Computed values

rhombohedral PbAu3O6 [R-3, No. 148] was studied in DFT-r2SCAN, where its bulk modulus equals 58 GPa.

Within DFT-r2SCAN, cubic ScW24Mo7 [Fm-3m, No. 225] is found to have a bulk modulus of 297 GPa.

Within DFT-r2SCAN, monoclinic GdMoO4F [P21/c, No. 14] is found to have a bulk modulus of 86 GPa.

Within DFT-r2SCAN, Mg2Rh3Al [Cmmm] is found to have a bulk modulus of 152 GPa.

Within r²SCAN+U, CaMgTi2O6 [R3] is found to have a bulk modulus of 159 GPa.

Within r²SCAN+rVV10, Ta2MnAl3 [R-3m] is found to have a bulk modulus of 164 GPa.

Within DFT-r2SCAN, orthorhombic MoRhP [Pnma, No. 62] is found to have a bulk modulus of 254 GPa.

Within DFT-r2SCAN, Th4Ni2InGe4 [C2/m] is found to have a bulk modulus of 97 GPa.